Calculated properties

DFT-HSE06 gives an O vacancy with added Se near the interface of amorphous SiO2 on amorphous InGaZnO4 (0.8 Å into the amorphous InGaZnO4 from interface 1) (remark: one site in one model; a metastable level; the glass itself may hold the carrier; this method missed its lab check) a transition level above valence band of amorphous InGaZnO4 (+2/+1) of 2.19 eV and a transition level above valence band of amorphous InGaZnO4 (+1/0) of 1.71 eV.